Simulation summary

- clean Ru(0001) compared with amorphous Ta$_{2}$O$_{5}$ with an OH density of 4.7 nm⁻², initial uptake of bis(ethylcyclopentadienyl)ruthenium after the inhibitor bis(dimethylamino)dimethylsilane (100 Pa; a full layer wherever it stays), p$_{precursor}$ = 10 Pa: transition-state theory on optB88-vdW//r2SCAN+rVV10 (no better than guessing on published processes) (remark: r2SCAN+rVV10 missed its lab check on sticking probabilities; first steps on ideal surfaces, not a film's selectivity; one patch of a glass that a learned potential made; the slab has a lower form; this approach missed its lab check on selectivity; uptake on Ru(0001) is rough) log10 of the uptake selectivity for Ru(0001) over Ta$_{2}$O$_{5}$ (ratio of rates) at 150 °C 62.4, log10 of the uptake selectivity for Ru(0001) over Ta$_{2}$O$_{5}$ (ratio of rates) at 250 °C 50.6